First-principles data

r2SCAN gives Si on Al's site next to Zn on Al's site in alpha-Al2O3 (R-3c) (in its lowest form at each charge) (remark: the supercell may bias an open shell's anisotropy; not checked against measurements) a strain derivative of the defect formation energy, dE_f/dε, for biaxial tension in the (001) plane, q = +1, E_F at the VBM of 42 meV/%, a rate of change of the formation energy with uniaxial-stress tensile strain along [100], q = +1, Fermi energy at the valence band edge, lowest value over orientations of -10 meV/% and a max. dE_f/dε over orientations (uniaxial stress ∥ [100], tensile ε > 0, q = +1, E_F = E_VBM) of 37 meV/%.

r2SCAN gives the N(O)–Ta(Zr) pair in monoclinic ZrO2 (ground-state configuration in each charge state) (remark: the pair may not be bound; the supercell may bias an open shell's anisotropy; not checked against measurements) a strain derivative of the defect formation energy, dE_f/dε, for biaxial tension in the (001) plane, q = +3, E_F at the VBM of 69 meV/% and a strain derivative of the defect formation energy under uniaxial tension along [100], charge state +3, Fermi level at the VBM of 52 meV/%.

HSE06 predicts that the N(O)–Sr(Hf) pair in HfO2 (Pca21) (ground-state configuration in each charge state) (remark: the supercell may bias an open shell's anisotropy; not checked against measurements) has a biaxial strain coefficient of the formation energy, (001) plane, tensile strain positive, charge state q = 0 of -239 meV/% and a strain derivative of the defect formation energy under uniaxial tension along [100], charge state 0 of -96 meV/%.

DD-r2SCAN gives the Ga(Mg)–Li(Mg) pair in rock-salt MgO (ground-state configuration in each charge state) (remark: the supercell may bias an open shell's anisotropy; not checked against measurements) a lowest (most negative or least positive) strain derivative of the formation energy among defect orientations, (001) biaxial tension, charge state +1, Fermi level at the valence band maximum of -3 meV/%, a maximum dE_f/dε over defect orientations for biaxial tensile strain in the (001) plane, q = +1, E_F at the VBM of 21 meV/%, a rate of change of the formation energy with uniaxial-stress tensile strain along [110], q = +1, Fermi energy at the valence band edge, lowest value over orientations of -3 meV/% and a max. dE_f/dε over orientations (uniaxial stress ∥ [110], tensile ε > 0, q = +1, E_F = E_VBM) of 12 meV/%.

HSE06 predicts that the Ga(Hf)–N(O) pair in HfZrO4 (Pc) (ordered phase of the alloy, minimum-energy defect configuration at each q) (remark: the supercell may bias an open shell's anisotropy; not checked against measurements) has a strain derivative of the defect formation energy, dE_f/dε, for biaxial tension in the (001) plane, q = +1, E_F at the VBM of -38 meV/% and a strain derivative of the defect formation energy under uniaxial tension along [100], charge state +1, Fermi level at the VBM of -10 meV/%.

HSE06 gives the Ga(Si)–Na(i) pair in alpha-quartz SiO2 (ground-state configuration in each charge state) (remark: the supercell may bias an open shell's anisotropy; not checked against measurements) a strain derivative of the defect formation energy, dE_f/dε, for biaxial tension in the (001) plane, q = +1, E_F at the VBM of -94 meV/%, a rate of change of the formation energy with uniaxial-stress tensile strain along [100], q = +1, Fermi energy at the valence band edge, lowest value over orientations of -71 meV/% and a max. dE_f/dε over orientations (uniaxial stress ∥ [100], tensile ε > 0, q = +1, E_F = E_VBM) of 2 meV/%.